Calculations on a surface Si atom (bonded to 3 Si, and to O of the adsorbate; 1.4 Å below the adsorbate-free surface's top heavy atom) beside reacted AlMe2(OiPr) (turned into C5H13AlFO (with F from the slab, on Si)) on Si(100)-(2×1), with one F on each dimer atom (coverage 0.85 per nm²) with r2SCAN on r2SCAN+rVV10 geometries (remark: other products may be lower) yield a ground-state QTAIM charge of Si of 0.89 e and a Bader atomic charge q(Si) in the core-hole final state, hole charge counted of -0.22 e.
Calculations on a surface Si atom (bonded to H and 3 O; 1.2 Å below the adsorbate-free surface's top heavy atom) beside reacted AlHMe2 (split into C2H6Al (on O) and H (on Si)) on a-SiO₂ (4.1 OH/nm²) (coverage 0.69 × 10¹⁴ cm⁻²) with r2SCAN on r2SCAN+rVV10 geometries (remark: one small patch, and a learned potential made the glass; the surface is metastable, as it has a lower form; other products may be lower) yield a ground-state QTAIM charge of Si of 3.10 e and a Bader atomic charge q(Si) in the core-hole final state, hole charge counted of 3.04 e.